First-principles data

ZnCuSn6O8 (space group I4mm) | r²SCAN+rVV10 (remark: doubtful: it includes the strain energy of another functional's geometry) | E_mix (ref. CuSn3O4 and ZnSn3O4, both P4mm): 1.082 meV per atom